Calculated properties

| Formula | System | Method | Remark | Arrhenius parameter Ea of molecular desorption at 250 °C [eV] | log10 of the prefactor of molecular desorption in s⁻¹ at 250 °C | log10 of the rate constant for non-dissociative desorption in s⁻¹ at 150 °C | log10 of the rate constant for non-dissociative desorption in s⁻¹ at 250 °C | log10 of the rate constant for non-dissociative desorption in s⁻¹ at 350 °C |
|---|---|---|---|---|---|---|---|---|
| amorphous SiO2 with 4.1 OH/nm² | HfCl4 adsorbed on a full inhibitor layer of (dimethylamino)trimethylsilane (bound by SiMe3(NMe2) + H* → SiC3H9* + C2H7N; 2.8 per nm²), less one molecule per cell,, 1.45 nm² of surface per supercell | transition-state theory on r²SCAN+rVV10 | not checked against measurements; one patch of a glass that a learned potential made; the slab has a lower form; with estimated vibrations | 0.92 | 17.4 | 6.4 | 8.5 | 9.9 |